First-principles data

[r²SCAN+U] nickel orthosilicate spinel: bulk modulus = 224 GPa [experiment: bulk modulus 214 GPa (γ (spinel), 298 K, isothermal)]